{"formula": "Ti(C2H5)I3 on Al-terminated Al3Ti(110)", "xc": "rev-vdW-DF2", "shortest bond from adsorbate Ti to surface Al [Å]": 2.77, "shortest bond from adsorbate Ti to surface Ti [Å]": 2.79, "shortest bond from adsorbate C to surface Al [Å]": 2.14, "shortest bond from adsorbate I to surface Al [Å]": 2.71, "Ti-C bond length within the adsorbate [Å]": 2.42, "Ti-H bond length within the adsorbate [Å]": 2.08}